Computed values

compound, system, theory, remark, result
decomposition of CH3CHCH* to CH3CCH* and H* on the Sc/Si-terminated (010) surface of ScSi indexed with c < a < b, -, harmonic transition-state theory on r2SCAN+rVV10//rev-vdW-DF2, the same calculation in rev-vdW-DF2 missed its lab check on barriers; the program warned about an electronic state, "log10 of the rate constant of the forward reaction in s⁻¹ at 200 °C 1.4; log10 of the rate constant of the forward reaction in s⁻¹ at 300 °C 3.5; log10 of the rate constant of the forward reaction in s⁻¹ at 400 °C 5.0; common logarithm of the rate constant of the back reaction in s⁻¹ per site, at 300 °C and unit coverages 5.9"
reaction Rh(CH2CHCHCH2)(Cp)* + O* → Rh(CH2CHCHCH)(Cp)* + OH* on Rh(111), -, harmonic transition-state theory on rev-vdW-DF2, this method missed its lab check on barriers, "log10 of the forward rate constant in site⁻¹ s⁻¹ at 200 °C and unit coverages -1.6; log10 of the forward rate constant in site⁻¹ s⁻¹ at 300 °C and unit coverages 0.9; log10 of the forward rate constant in site⁻¹ s⁻¹ at 400 °C and unit coverages 2.6; common logarithm of the rate constant of the back reaction in s⁻¹ per site, at 300 °C and unit coverages -2.5"
reaction of adsorbed H2 with adsorbed O to give adsorbed OH and adsorbed H on Mo(110) pre-covered with 10.7 O atoms per nm², surface cell area 1.12 nm², harmonic transition-state theory on r2SCAN+rVV10//rev-vdW-DF2, "the same calculation in rev-vdW-DF2 missed its lab check on clean surfaces' barriers; the layer has a lower arrangement that the search missed; the layer rearranges into a higher form than its reference, and a lower one may exist", log10 of the forward rate constant in site⁻¹ s⁻¹ at 200 °C and unit coverages -1.9; log10 of the forward rate constant in site⁻¹ s⁻¹ at 300 °C and unit coverages 0.6; log10 of the forward rate constant in site⁻¹ s⁻¹ at 400 °C and unit coverages 2.4
conversion of adsorbed CHCHCHCHCCHC and adsorbed oxygen into adsorbed CHCCHCHCCHC and adsorbed OH on Ru(10-11), -, harmonic transition-state theory on optB88-vdW//rev-vdW-DF2, the same calculation in rev-vdW-DF2 missed its lab check on barriers, "log10 of the forward rate constant in site⁻¹ s⁻¹ at 200 °C and unit coverages -0.6; log10 of the forward rate constant in site⁻¹ s⁻¹ at 300 °C and unit coverages 1.8; log10 of the forward rate constant in site⁻¹ s⁻¹ at 400 °C and unit coverages 3.5; common logarithm of the rate constant of the back reaction in s⁻¹ per site, at 300 °C and unit coverages 3.4"
bond-breaking step that turns adsorbed CH3N(C)CH2CH2N(CH3)CH3 into adsorbed CH3N(C)CH2CH2N(CH2)CH3 plus hydrogen adatom on Al/Ni-terminated NiAl(110), -, harmonic transition-state theory on r2SCAN+rVV10//rev-vdW-DF2, the same calculation in rev-vdW-DF2 missed its lab check on barriers, "log10 of the rate constant of the forward reaction in s⁻¹ at 200 °C -0.3; log10 of the rate constant of the forward reaction in s⁻¹ at 300 °C 2.0; log10 of the rate constant of the forward reaction in s⁻¹ at 400 °C 3.6; common logarithm of the rate constant of the back reaction in s⁻¹ per site, at 300 °C and unit coverages 4.3"
OSiO* → SiO* + O* on Ir(211), -, harmonic transition-state theory on optB88-vdW//rev-vdW-DF2, the same calculation in rev-vdW-DF2 missed its lab check on barriers, "log10 of the rate constant of the forward reaction in s⁻¹ at 200 °C -1.2; log10 of the rate constant of the forward reaction in s⁻¹ at 300 °C 1.3; log10 of the rate constant of the forward reaction in s⁻¹ at 400 °C 3.1; common logarithm of the rate constant of the back reaction in s⁻¹ per site, at 300 °C and unit coverages 0.0"
elementary step CH3C* → CH3* + C* on Al3Ti(110) with Al termination, -, harmonic transition-state theory on RPBE//rev-vdW-DF2, -, log10 of the rate constant of the forward reaction in s⁻¹ at 200 °C -5.8; log10 of the rate constant of the forward reaction in s⁻¹ at 300 °C -2.5; log10 of the rate constant of the forward reaction in s⁻¹ at 400 °C -0.1
bond-breaking step that turns adsorbed CH3C(CH)O into adsorbed CH3CCH plus oxygen adatom on Ni/Si-terminated NiSi(111), -, harmonic transition-state theory on optB88-vdW//rev-vdW-DF2, the same calculation in rev-vdW-DF2 missed its lab check on barriers, "log10 of the rate constant of the forward reaction in s⁻¹ at 200 °C 1.4; log10 of the rate constant of the forward reaction in s⁻¹ at 300 °C 3.3; log10 of the rate constant of the forward reaction in s⁻¹ at 400 °C 4.6; common logarithm of the rate constant of the back reaction in s⁻¹ per site, at 300 °C and unit coverages -3.4"
Rh(CH2CHCH2)3* → Rh(CH2CHCH2)2* + CH2CHCH2* on Al/Rh-terminated RhAl(110), -, harmonic transition-state theory on optB88-vdW//rev-vdW-DF2, "the same calculation in rev-vdW-DF2 missed its lab check on barriers; only an estimate, as no saddle converged", "log10 of the rate constant of the forward reaction in s⁻¹ at 200 °C 5.4; log10 of the rate constant of the forward reaction in s⁻¹ at 300 °C 6.7; log10 of the rate constant of the forward reaction in s⁻¹ at 400 °C 7.6; common logarithm of the rate constant of the back reaction in s⁻¹ per site, at 300 °C and unit coverages -12.6; log10 of the reactive uptake coefficient per gas-surface collision at T = 300 °C -3.8"
reaction W(N(CH3)2)2* → W(N(CH3)2)* + N(CH3)2* on Si-terminated tetragonal WSi2(112), -, harmonic transition-state theory on r2SCAN+rVV10//rev-vdW-DF2, the same calculation in rev-vdW-DF2 missed its lab check on barriers, "log10 of the rate constant of the forward reaction in s⁻¹ at 200 °C 9.2; log10 of the rate constant of the forward reaction in s⁻¹ at 300 °C 10.0; log10 of the rate constant of the forward reaction in s⁻¹ at 400 °C 10.7; common logarithm of the rate constant of the back reaction in s⁻¹ per site, at 300 °C and unit coverages 7.0"
reaction TiCpCl2* → TiCl2* + (Cp)* on N/Ti-terminated TiN(100), -, harmonic transition-state theory on optB88-vdW//rev-vdW-DF2, the same calculation in rev-vdW-DF2 missed its lab check on barriers; DFT didn't follow the whole path, "log10 of the rate constant of the forward reaction in s⁻¹ at 200 °C 2.0; log10 of the rate constant of the forward reaction in s⁻¹ at 300 °C 4.1; log10 of the rate constant of the forward reaction in s⁻¹ at 400 °C 5.5; common logarithm of the rate constant of the back reaction in s⁻¹ per site, at 300 °C and unit coverages 11.0"
cyclo[CH(SiI)CHCHCHCH](a) → cyclo[CH(Si)CHCHCHCH](a) + I(a) step on a NbSi2(10-12) slab with Si termination, -, harmonic transition-state theory on r2SCAN+rVV10//rev-vdW-DF2, the same calculation in rev-vdW-DF2 missed its lab check on barriers, "log10 of the rate constant of the forward reaction in s⁻¹ at 200 °C 8.9; log10 of the rate constant of the forward reaction in s⁻¹ at 300 °C 10.0; log10 of the rate constant of the forward reaction in s⁻¹ at 400 °C 10.7; common logarithm of the rate constant of the back reaction in s⁻¹ per site, at 300 °C and unit coverages 2.7"
bond scission in CH3C(CH)CH* yielding CH2C(CH)CH* + H* on hexagonal MoSi2(10-11) terminated by Si atoms, -, harmonic transition-state theory on r2SCAN+rVV10//rev-vdW-DF2, the same calculation in rev-vdW-DF2 missed its lab check on barriers, "log10 of the rate constant of the forward reaction in s⁻¹ at 200 °C 1.6; log10 of the rate constant of the forward reaction in s⁻¹ at 300 °C 3.5; log10 of the rate constant of the forward reaction in s⁻¹ at 400 °C 4.9; common logarithm of the rate constant of the back reaction in s⁻¹ per site, at 300 °C and unit coverages 4.9"
reaction ZrCp2* → Zr(Cp)* + (Cp)* on Si-terminated ZrSi2(021) (axes c < a < b), -, harmonic transition-state theory on RPBE//rev-vdW-DF2, DFT didn't follow the whole path, "log10 of the rate constant of the forward reaction in s⁻¹ at 200 °C 2.3; log10 of the rate constant of the forward reaction in s⁻¹ at 300 °C 4.3; log10 of the rate constant of the forward reaction in s⁻¹ at 400 °C 5.7; common logarithm of the rate constant of the back reaction in s⁻¹ per site, at 300 °C and unit coverages 2.0"
reaction Cu(P(CH3)3)* → Cu* + P(CH3)3* on Al-terminated θ-CuAl2(001), -, harmonic transition-state theory on optB88-vdW//rev-vdW-DF2, the same calculation in rev-vdW-DF2 missed its lab check on barriers, log10 of the rate constant of the forward reaction in s⁻¹ at 200 °C 5.0; log10 of the rate constant of the forward reaction in s⁻¹ at 300 °C 6.3; log10 of the rate constant of the forward reaction in s⁻¹ at 400 °C 7.3
reaction TaI5* + SiH3* → TaI4* + SiH3I* on the Si-terminated TaSi2(10-12) surface, -, harmonic transition-state theory on RPBE//rev-vdW-DF2, "close to its periodic image, so may depend on the cell's size; the barrier may be far too high, as the path may not begin at the reactant's lowest pose; further bonds break past the saddle", "log10 of the forward rate constant in site⁻¹ s⁻¹ at 200 °C and unit coverages -1.0; log10 of the forward rate constant in site⁻¹ s⁻¹ at 300 °C and unit coverages 1.4; log10 of the forward rate constant in site⁻¹ s⁻¹ at 400 °C and unit coverages 3.2; common logarithm of the rate constant of the back reaction in s⁻¹ per site, at 300 °C and unit coverages -1.2"